crystal & symmetry & system & measured & theory & remark & E$_{vac}$ − E$_F$ [eV] \\
\hline
Si3C2Sn & P3m1 & (11-20) surface, 5.3 Å film & - & rev-vdW-DF2 & - & 4.76 \\
Hf$_2$P$_3$I$_3$ & Pm, monoclinic & isolated sheet, layer count 3 & - & PBE & doubtful & 4.13 \\
Heusler ZrCu2Al & Fm-3m & (110) surface, 8.7 Å film & - & PBE & - & 4.31 \\
(100)-oriented Co$_3$Cu surface & I4/mmm, tetragonal & film thickness 5.2 Å & - & PBEsol & - & 4.84 \\
PbHfNP & R3m, rhombohedral & isolated sheet, layer count 2 & - & PBEsol & doubtful & 5.19 \\
(100)-oriented Zr$_6$CN$_5$ surface & C2/m, monoclinic & film thickness 14.5 Å & - & LDA & - & 2.97 \\
Hf2CN & P4/mmm & (110) surface, 4.6 Å film & - & r2SCAN & - & 2.53 \\
(010)-oriented ZrTiSi$_2$ surface & Pmn2$_1$, orthorhombic & film thickness 13.4 Å & - & LDA & - & 2.92 \\
(100)-oriented rutile VO$_2$ surface & - & film thickness 6.9 Å & VO2 (P21/c): work function = 4.81 eV & PBE & - & 5.81 \\
(110)-oriented Ni$_3$Cd$_2$Sn$_2$ surface & C2/m, monoclinic & film thickness 3.9 Å & - & PBE & - & 4.25 \\
(001)-oriented FeB surface & Cmcm, orthorhombic & film thickness 4.4 Å & FeB (Pnma): work function = 3.6 eV & LDA & - & 5.33 \\
AgCuIn$_4$ & - & (100)-oriented slab, thickness ≈ 10 Å, Sn substituted for the outermost In & - & r2SCAN & - & 4.34 \\
(10$\bar{1}$0)-oriented NbSiC$_2$ surface & P6$_3$mc, hexagonal & film thickness 8.2 Å & - & LDA & - & 4.09 \\
(10$\bar{1}$1)-oriented PtNi$_2$ surface & P$\bar{3}$m1, trigonal & film thickness 10.7 Å & - & PBEsol & - & 5.15 \\
(001)-oriented C49 TiSi$_2$ surface & Cmcm, orthorhombic & film thickness 8.9 Å & TiSi2 (Fddd): work function = 3.95 eV & LDA & - & 4.70 \\
NbWGe$_2$Si$_2$ & - & (100)-oriented slab, about 12 Å thick, orientation given in the ordered crystal's axes, with vanadium in place of the outermost germanium & - & PBEsol & - & 4.08 \\
(100)-oriented CoNi$_2$ surface & C2/m, monoclinic & film thickness 12.0 Å & - & PBEsol & - & 5.20 \\
TaMoS$_4$ & - & Sb on the Mo site in a sheet, dopant: Sb, 16.7% & - & PBE & - & 5.82 \\
Fe$_2$STe & - & isolated sheet & - & PBEsol & doubtful & 4.85 \\
Ag & - & (111) film, about 10 Å thick, with Al for the outermost Ag & - & PBEsol & - & 4.34 \\
TaPbS2 & P63/mmc & (11-20) surface, 5.1 Å film & - & PBEsol & - & 4.19 \\
delafossite CuInO2 & R-3m & (10-10) surface, 5.8 Å film & - & PBEsol & - & 5.64 \\
(110)-oriented B2 CoAl surface & Pm$\bar{3}$m, cubic & film thickness 6.0 Å & - & LDA & - & 5.05 \\
VIrO4 & Cmmm & (100) surface, 6.3 Å film & - & RPBE & - & 5.83 \\